| Crystal | Space group | System | experiment | Functional | Result |
|---|---|---|---|---|---|
| ilmenite-type LiTaO3 | R-3 | - | LiTaO3 (trigonal, R3c): bulk modulus = 126.36 GPa (298 K, Hill average of measured adiabatic single-crystal elastic constants) | r²SCAN+rVV10 | bulk modulus 98 GPa |
| orthorhombic lithium telluride | #62 | - | - | DFT-r2SCAN | high-frequency dielectric constant ε∞ (r2SCAN) 5.37 |
| tetragonal Sr5Ti2O9 | #139 | - | - | r²SCAN+U | ⟨γ⟩_Wulff 0.85 J/m^2; Wulff area ratio A_{hkl}/A_total for the dominant form 43 %; Wulff shape flatness 1.15; elongation of the equilibrium crystal shape 1; degree of sphericity of the equilibrium crystal habit 0.85; formation energy ΔEf for a 5 nm crystallite -3.195 eV atom⁻¹ |
| monoclinic Rb3Gd2ScO6 | #12 | - | - | r²SCAN+rVV10 | bulk modulus 94 GPa |
| (001) orthorhombic copper germanate surface | #59 | - | - | r²SCAN+U+rVV10 | surface energy 0.2 J/m^2 |
| (11-22) trigonal zinc titanium nitride surface | #156 | - | - | DFT-r2SCAN | surface energy 1.7 J/m^2 |
| tetragonal Sr2ThGe4O12 | #125 | neutral vacant strontium site | - | DFT-r2SCAN | ΔM_tot per vacancy 0.00 μ_B |
| HgScIO6 | P312 | - | - | r²SCAN+rVV10 | bulk modulus 116 GPa |